DFT results

| compound | case | functional | remark | smallest-magnitude ¹¹⁹Sn A-tensor principal component [MHz] | ¹¹⁹Sn hyperfine A-tensor eigenvalue with the second-largest absolute value [MHz] | tin-119 hyperfine tensor eigenvalue with the largest absolute value [MHz] |
|---|---|---|---|---|---|---|
| tetragonal rutile tin(IV) oxide | Ir incorporated on the Sn sublattice (IrSn), charge +1, spin 1, about D2h symmetry, nucleus: Sn with 6 O at 2.05 to 2.09 Å, 3.21 Å from the atom with the most spin, mean of 2 alike | HSE | the isotropic part lacks core polarization | 60.2 | 61.4 | 63.0 |